We ran r2SCAN+rVV10 on naphthalene (C<sub>10</sub>H<sub>8</sub>) and found that its density is 1.30 g/cm3, its E<sub>hull</sub> (compound itself excluded from the hull) is 139 meV atom⁻¹ and its cohesion energy is 5.32 eV atom⁻¹.